Calculated properties

Task: estimate the r2SCAN+rVV10 result for TiTeS (#11).
Answer: σ_abs/V for a small spherical nanoparticle in water at λ = 400–700 nm 17 μm²/μm³ and σ_abs/V for a small spherical nanoparticle in water at λ = 700–1350 nm 5.7 μm²/μm³